When FeLa6 (Pnma, no. 62) is calculated with r2SCAN, the partial DOS of La 5d states at EF per eV and La atom is 0.83, the partial DOS of La 4f states at EF per eV and La atom is 0.089 and the partial DOS of Fe 3d states at EF per eV and Fe atom is 0.41. We ran r²SCAN+U on AlCoGaO4 (P4_1, no. 76) and found that its n(Co 3d) per atom summed over filled states is 7.2, its mean energy of the filled cobalt 3d states measured from the valence band edge is -2.33 eV, its n(Ga 4s) per atom summed over filled states is 0.5, its mean energy of the filled gallium 4s states measured from the valence band edge is -6.84 eV, its n(Ga 4p) per atom summed over filled states is 0.8 and its mean energy of the filled gallium 4p states measured from the valence band edge is -4.80 eV. When FrPtTl (C2/m, no. 12) is calculated with r2SCAN, the average volume of francium atoms by Bader partitioning is 41.5 Å^3, the average volume of platinum atoms by Bader partitioning is 30.0 Å^3 and the average volume of thallium atoms by Bader partitioning is 32.3 Å^3. When cubic antiperovskite AsNSr3 is calculated with r2SCAN, the r2SCAN band gap without spin-orbit coupling is 0.77 eV. When Ba2CuNi4Si4 (C2/m, no. 12) is calculated with r2SCAN, the small-sphere absorption in water over the 400–700 nm range is 25 μm²/μm³ and the small-sphere absorption in water over the 700–1350 nm range is 7.1 μm²/μm³. We ran r2SCAN on Mn2PtTi3 (P4/mmm, no. 123) and found that its elastic stiffness constant C11 is 348 GPa, its elastic stiffness constant C12 is 126 GPa, its elastic stiffness constant C13 is 124 GPa, its elastic stiffness constant C33 is 365 GPa, its elastic stiffness constant C44 is 60.6 GPa and its elastic stiffness constant C66 is 82.7 GPa. When CaCu5-type Cu5Sr is calculated with r2SCAN, the compression modulus is 92 GPa. We ran r2SCAN on Fe3V5 (P4/mmm, no. 123) and found that its mean imaginary part of the interband dielectric function from 800 to 2500 nm is 50. When NaInCl2F2 (P2/c) is calculated with r²SCAN shifted to the HSE06 gap, the photon energy hν at the 1 per micron onset of direct absorption is 5.10 eV, the theoretical absorption onset energy minus bandgap is 0.13 eV, the photon energy hν at the 10 per micron onset of direct absorption is 6.08 eV, the direct-transition absorption coefficient α(589 nm) is 0.00 per μm and the η_max of an ideal 0.5 μm thick solar cell (direct transitions only) is 0.0 %. When VCoGe (Pnma) is calculated with r2SCAN, the heat of formation is -0.28 eV atom⁻¹. When Co4Rh3Ir2 (C2/m) is calculated with r2SCAN, the (ρλ)_max (worst transport axis) is 20.3 ×10⁻¹⁶ Ω m². We ran r2SCAN on Zn6InGa2 (P4/mmm) and found that its real part of the dielectric constant at a wavelength of 633 nm is -31 and its dielectric loss factor ε″ at 633 nm wavelength is 22. We ran r2SCAN on MnO12Pu3Tl4 (Im-3m, no. 229) and found that its atomic volume is 15.2 Å^3/atom. We ran r2SCAN on CuNiZr4 (I422, no. 97) and found that its hyperbolic bandwidth is 0.00 eV and its mean imaginary part of the interband dielectric function from 800 to 2500 nm is 64. We ran r²SCAN+U on CrLuO6Sr2 (C2/m, no. 12) and found that its site-resolved magnetic moment (Cr) is 0.96 μB. We ran HSE06 on CdCsI5K2 (I4/mcm, no. 140) and found that its theoretical direct band gap is 3.68 eV, its theoretical band gap including spin-orbit coupling is 3.36 eV and its theoretical spin-orbit-corrected direct band-gap energy is 3.44 eV.